wurtzite AlN [P63mc], Zr on Al's site, charge -1, 2 unpaired electrons, no free-carrier scattering, 1e20 defects/cm³, averaged over directions / r2SCAN + T-matrix and Boltzmann transport (remark: this method missed its lab check on dopants that give free carriers; the defect's scattering is probably a little low; leaves out scattering by the defect's spin or reorientation) / lattice thermal conductivity (T = 300 K, boundary mean free path Λb = 20 nm) 25.6 W m⁻¹ K⁻¹ / lattice thermal conductivity (T = 300 K, boundary mean free path Λb = 100 nm) 47.7 W m⁻¹ K⁻¹ / lattice thermal conductivity (T = 300 K, boundary mean free path Λb = 1000 nm) 71.6 W m⁻¹ K⁻¹
cubic diamond (carbon), Ir(C), charge state -1, free-carrier scattering neglected / HSE06 (partly with r2SCAN force constants) + T-matrix and Boltzmann transport (remark: the same calculation in r2SCAN missed its lab check on dopants that give free carriers; rough, as it's largely extrapolated to long waves; from a small supercell, whose images affect the defect strongly; the force constants are rough) / κL at room temperature with 1 × 10²¹ defects/cm³ 77.0 W m⁻¹ K⁻¹
boron nitride [F-43m, #216], Al(i), charge state +1, free-carrier scattering neglected / r2SCAN + T-matrix and Boltzmann transport (remark: this method missed its lab check on dopants that give free carriers; the defect's scattering is probably a little low; rough, as it's largely extrapolated to long waves) / κL at room temperature with 1 × 10²¹ defects/cm³ 63.2 W m⁻¹ K⁻¹
beta-gallia [C2/m, #12], S(O), O site of threefold coordination with two octahedrally coordinated Ga neighbors, +2 charge state, S displaced off the site, without free-carrier scattering, defect density 1×10^20 cm^-3, cell axes with b < c < a / HSE06 (partly with r2SCAN force constants) + T-matrix and Boltzmann transport (remark: the same calculation in r2SCAN missed its lab check on dopants that give free carriers; the defect's scattering is probably a little low) / lattice contribution to the thermal conductivity parallel to a at room temperature 10.4 W m⁻¹ K⁻¹ / κL along b at room temperature 15.1 W m⁻¹ K⁻¹ / phonon thermal conductivity normal to the (001) plane at room temperature 13.8 W m⁻¹ K⁻¹
4H-carborundum, Pd(Si), 4H phase, 1×10²⁰ cm⁻³ defects on Si h sites, charge state +2, without free-carrier scattering, orientationally averaged / PBEsol (partly with r2SCAN force constants) + T-matrix and Boltzmann transport (remark: the same calculation in r2SCAN missed its lab check on dopants that give free carriers; the defect's scattering is probably a little low; from a small supercell, whose images affect the defect strongly) / lattice thermal conductivity (T = 300 K, boundary mean free path Λb = 20 nm) 24.1 W m⁻¹ K⁻¹ / lattice thermal conductivity (T = 300 K, boundary mean free path Λb = 100 nm) 50.0 W m⁻¹ K⁻¹ / lattice thermal conductivity (T = 300 K, boundary mean free path Λb = 1000 nm) 80.6 W m⁻¹ K⁻¹
IGZO [R3m, #160], Be(Zn), ordered structure, neutral charge state, defect concentration 1×10²⁰ cm⁻³ / r2SCAN + T-matrix and Boltzmann transport (remark: this method missed its lab check; the real, disordered material conducts heat much less well) / lattice thermal conductivity along the c axis at room temperature 16.1 W m⁻¹ K⁻¹
aluminium antimonide, S(Sb), charge state +1, free-carrier scattering neglected / PBEsol (partly with r2SCAN force constants) + T-matrix and Boltzmann transport (remark: the same calculation in r2SCAN missed its lab check on dopants that give free carriers; the defect's scattering is probably a little low) / κL at room temperature with 1 × 10¹⁷ defects/cm³ 40.7 W m⁻¹ K⁻¹ / lattice thermal conductivity κL (300 K, 1e18 defects/cm³) 40.3 W m⁻¹ K⁻¹ / lattice thermal conductivity (LTC) with 1 × 10^19 defects/cm^3 at room temperature 37.2 W m⁻¹ K⁻¹ / phononic thermal conductivity at room temperature with 1 × 10²⁰ defects per cubic centimeter 25.8 W m⁻¹ K⁻¹ / κL at room temperature with 1 × 10²¹ defects/cm³ 11.1 W m⁻¹ K⁻¹
m-hafnium dioxide, Er(Hf), charge state -1, free-carrier scattering neglected, defect concentration 1 × 10²⁰ cm⁻³, directionally averaged / r2SCAN + T-matrix and Boltzmann transport (remark: this method missed its lab check on dopants that give free carriers; the host's anharmonic force constants fit less well than usual) / LTC at room temperature with the defect modelled solely by its mass difference ΔM 13.0 W m⁻¹ K⁻¹
tetragonal rutile tin(IV) oxide, Mg(Sn), 1×10²⁰ defects per cm³ in the -1 charge state, 1 unpaired spin each, without phonon-carrier scattering, isotropic average / PBEsol (partly with r2SCAN force constants) + T-matrix and Boltzmann transport (remark: the same calculation in r2SCAN missed its lab check on dopants that give free carriers; the defect's scattering is probably a little low; leaves out scattering by the defect's spin or reorientation; the change in the bonds probably reaches beyond the atoms calculated; sensitive to a small gap between the defect's levels) / lattice thermal conductivity (T = 300 K, boundary mean free path Λb = 20 nm) 8.72 W m⁻¹ K⁻¹ / lattice thermal conductivity (T = 300 K, boundary mean free path Λb = 100 nm) 14.5 W m⁻¹ K⁻¹ / lattice thermal conductivity (T = 300 K, boundary mean free path Λb = 1000 nm) 21.4 W m⁻¹ K⁻¹